Calculated properties

crystal	space group	system	method	remark	result
In3Ga2AlP6	#21	-	DFT (PBE)	doubtful: it includes the strain energy of another functional's geometry	formation energy -0.3 eV per atom
RuPt	R-3m	-	AM05	-	density of states within about 0.2 eV of the Fermi level 1.365 states/eV per atom; mean Fermi velocity 4.471 10⁵ m/s
Co2PtNiSi4	#6	+1% biaxial strain in the (010) plane	GFN1-xTB (tight binding)	doubtful: it relaxed to a cell whose proportions differ from the given one's by over 8%	energy relative to the unstrained cell 1.165 meV/atom; mean in-plane stress, positive in tension 1.554 GPa
Cs3AlO3	#14	+3% shear strain between [100] and [010]	PET-OMat-S (machine-learned potential)	-	energy relative to the unstrained cell 0.383 meV/atom; shear stress 0.167 GPa
NbCo2Pt	P4/mmm	+2% uniaxial strain along [110]	DFT-LDA	-	density of states within about 0.2 eV of the Fermi level 0.706 states/eV per atom; mean Fermi velocity 2.713 10⁵ m/s; spin polarisation near the Fermi level -17.22 %; largest spin moment on one atom 0.339 μB
In2PAs	#156	-1.5% uniaxial strain along [0001]	DFT (PBEsol)	without LO-TO splitting	highest zone-center phonon 306 cm⁻¹
PbO	-	2D form	DFT (PBE)	-	ionization energy 4.5 eV
CaPd2Ge2	I4/mmm	-	DFT-LDA	-	formation energy -0.8 eV per atom